| crystal | system | theory | remark | principal ⁶⁹Ga hyperfine value (smallest in size) [MHz] | principal ⁶⁹Ga hyperfine value (middle in size) [MHz] | principal ⁶⁹Ga hyperfine value (largest in size) [MHz] |
|---|---|---|---|---|---|---|
| beta-Ga2O3 | C_O–Ti_Ga center, charge 0, spin 1/2, on the Ga site with 6 O at a mean 2.00 Å and the O site with 3 Ga at a mean 1.87 Å, about Cs symmetry, nucleus: Ga with 4 O at 1.83 to 1.87 Å, 3.32 Å from the atom with the most spin, mean of 2 alike | HSE | this charge is never the stable one; the isotropic part lacks core polarization | -7.02 | -7.85 | -7.99 |